Simulation summary

Q: What does r²SCAN give for hexagonal Al<sub>3</sub>In<sub>2</sub>FeY<sub>3</sub> in P-62m, #189?
A: The Bader volume averaged over Y sites is 16.9 Å3, the Bader volume averaged over Fe sites is 23.8 Å3, the Bader volume averaged over In sites is 32.8 Å3 and the Bader volume averaged over Al sites is 18.6 Å3.